| compound | symmetry | system | functional | remark | result |
|---|---|---|---|---|---|
| thermal ALD of NbSi<sub>2</sub> on Si-terminated NbSi<sub>2</sub>(10-12) using Nb(N(CH<sub>3</sub>)<sub>2</sub>)5 followed by Si<sub>3</sub>H<sub>8</sub> | - | doses: 10 Pa for 2 s then 100 Pa for 10 s, with 5 s purges | a mean-field microkinetic model on r2SCAN+rVV10//rev-vdW-DF2 (worse than guessing on published processes) | this model missed its lab check; growth from the precursor alone may be false; the model has no sink for the precursor's carbon, so any that stays limits growth; saturation is unsure, as dense layers rebuild the surface; no growth of NbSi2, with solid SiC favoured; that may be false, as this functional puts deposition too far uphill | net growth per cycle (GPC) of Nb at 300 °C 0.00 atoms/nm²; net growth per cycle (GPC) of Si at 300 °C 0.00 atoms/nm² |
| dissociation of CHF<sub>2</sub> into CHF and F in the gas phase | - | - | r2SCAN-D4//ωB97X-D3(BJ) | not checked against measurements | 0 K bond dissociation energy 5.12 eV |
| titanium–mercury neutral-atom pair in isolation | - | lowest electronic state found, head-on collision, vs. center-of-mass energy | scalar-relativistic r2SCAN | not checked against measurements | internuclear separation at closest approach for E = 300 eV 0.876 Å; internuclear separation at closest approach for E = 1000 eV 0.646 Å; internuclear separation at closest approach for E = 3000 eV 0.4594 Å |
| amorphous Si<sub>46</sub>N<sub>32</sub>C<sub>26</sub>H<sub>28</sub> (SiCN:H, [H] = 21 at.%) | - | one Ne atom, bottleneck ring of one model cell (11 Si, 5 C, 6 N), center-to-nearest-atom distance 1.83 Å in the undisturbed glass, minimum contact distance 1.97 Å (Ne···H) | transition-state theory on r2SCAN+rVV10 | not checked against measurements; the glass is a bond-switching model; uncertain by an order of magnitude or more; a real film may be far more permeable | log10 of that cell's dilute-gas permeability in mol/(m s Pa) at 25 °C -17.9; log10 of that cell's dilute-gas permeability in mol/(m s Pa) at 200 °C -16.3; log10 of that cell's dilute-gas permeability in mol/(m s Pa) at 400 °C -15.5 |
| gas-phase electron-impact dissociative ionization e + Ir(SiH<sub>3</sub>)(CO)<sub>3</sub> → Ir(CO)<sub>3</sub>⁺ + SiH<sub>3</sub> + 2e | - | - | PBE0-D3(BJ)//ωB97X-D3(BJ) | not checked against measurements | thermochemical threshold E<sub>th</sub>(0 K) 10.85 eV |
| Be-doped m-Hf<sub>0.5</sub>Zr<sub>0.5</sub>O<sub>2</sub> (P21/c), 3.12 cat% Be, with 1.56% compensating O vacancies | - | in-plane cell vectors of the polar phase's (111) plane scaled by +2% biaxial strain, own orientation of lowest energy, one special quasi-random Zr<sub>16</sub>Hf<sub>15</sub>BeO<sub>63</sub> cell | r2SCAN+rVV10 | - | CN_eff(O) 3.2; mean bond length of oxygen atoms 2.100 Å |
| hafnium(III) nitride (HfN) | Fm-3m | vacancy-assisted Ru migration, substitutional on the Hf site, paired with V_Hf | DFT (r2SCAN) | - | ruthenium Bader net charge in the minimum-energy state -0.05 e; m_Ru, lowest-energy state 0.0 Bohr magnetons; relaxation volume in the lowest-energy state 1.0 Å^3; closest Ru-N contact in the lowest-energy structure 2.00 Å; closest Ru-Hf contact in the lowest-energy structure 2.56 Å |
| gas-phase reaction Ta(NEt)I3 → Ta(NEt)I2 + I | - | - | PBE0-D3(BJ) | - | bond-breaking enthalpy at 298 K 332.4 kJ mol⁻¹; molar reaction entropy Δ_rS_m at 298 K and 1 bar 155 J/(mol K) |
| gaseous In(allyl) | - | name: (allyl)indium | PBE0-D3(BJ)//ωB97X-D3(BJ) | not checked against measurements; a structure keeps a stray imaginary mode | IE_v 7.42 eV; IE_ad 6.82 eV; E(neutral) − E(anion) with both at the neutral equilibrium geometry 0.18 eV; EA_ad 0.26 eV |
| elemental silicon (Si) | - | substitutional Zn dopant, charge -1, spin 1/2, about Cs symmetry, nucleus: Zn with 4 Si at 2.35 to 2.50 Å, part of the defect, 2.5 Å from the atom with the most spin | PBEsol on HSE06 geometries | the isotropic part lacks core polarization | isotropic hyperfine coupling constant of ⁶⁷Zn -1.70 MHz; axial hyperfine parameter b(⁶⁷Zn) (where A∥ = a + 2b) 7.75 MHz |
| HfF<sub>4</sub> (amorphous) | - | reaction HfBr3* + F* → Hf vacancy + HfFBr3(g) at a top Hf atom (originally bonded to 6 F), 1.39 nm² supercell | rev-vdW-DF2//r2SCAN+rVV10 | not checked against measurements; a state may be metastable; one site of one small amorphous model | desorption energy of the volatile etch product 1.91 eV |
| nickel monoaluminide (NiAl) | Pm-3m | S interstitial, most stable configuration, S chemical potential from H<sub>2</sub>S (reactant) and H<sub>2</sub> (product) | PBEsol on rescaled r2SCAN geometries | not checked against measurements | heat of solution without zero-point correction 3.92 eV; energy of solution corrected for zero-point vibrations using r2SCAN frequencies 3.86 eV |
| β-trisilicon tetranitride | - | Si interstitial, spin state with total moment 1 μB for defect charge -3 and 0 μB for defect charge -4, metastable form of the defect at charge -4 | DFT (r2SCAN) | an unsure charge correction | mass-weighted structural difference ΔQ = (Σ m<sub>i</sub> ΔR_i²)^½ between charge states -3 and -4 0.96 amu^½ Å; maximum atomic displacement between charge states -3 and -4 0.07 Å |
| single Mo adatom at an A step (with a square microfacet) of Co(0001) | - | - | transition-state theory on r2SCAN+rVV10 with RPBE's prefactor | this method missed its lab check on barriers; functionals disagree on its spin | hopping rate per path along the step edge, at its foot, at 25 °C 6.1e+06 s⁻¹; hopping rate per path along the step edge, at its foot, at 100 °C 8.9e+07 s⁻¹; hopping rate per path along the step edge, at its foot, at 250 °C 1.9e+09 s⁻¹; hopping rate per path along the step edge, at its foot, at 400 °C 1e+10 s⁻¹ |
| the reaction Si(CH3)(CHCH2)* → SiCH3* + CH2CH* on Al-terminated θ-CuAl2(001) | - | - | r2SCAN+rVV10//rev-vdW-DF2 | the same calculation in rev-vdW-DF2 missed its lab check | barrier height from the adsorbed reactant to the transition state 0.72 eV |
| molybdenum (Mo) | Im-3m | one-dimensional strain normal to (111), laterally clamped | RPBE | past the first instability in r2SCAN | true tensile stress σ at ε = 33% 40.6 GPa; true tensile stress σ at ε = 36% 40.2 GPa; true tensile stress σ at ε = 39% 40.1 GPa; true tensile stress σ at ε = 42% 40.1 GPa; true tensile stress σ at ε = 45% 40.1 GPa; true tensile stress σ at ε = 48% 39.8 GPa |